{"compound": "CsLuZr2O6", "space_group": "Amm2", "system": "at 1.5 GPa", "method": "revTPSS", "calculated smallest direct gap [eV]": 4.139}
{"compound": "hcp Al", "space_group": "P63/mmc", "method": "DFT (PBE)", "remark": "without LO-TO splitting", "highest phonon wavenumber at q = 0 (without LO–TO splitting) [cm^-1]": 309}